DFT results

Ba4HfZrTi2O12 (space group Amm2), -2% biaxial strain in the (100) plane | PBE | volume: 13.8 Å³ per atom
Ba3WO6 (space group Fm-3m, No. 225) | rSCAN (remark: doubtful: it includes the strain energy of another functional's geometry) | energy of formation: -2.87 eV per atom
ScPt3B (space group Pm-3m) | PBEsol | energy of formation: -0.62 eV per atom
MnFe2Co4Ni5 (space group Pmmm, No. 47), +1.2% uniaxial strain along [001] | vdW-DF | net moment: 1.37 μB per atom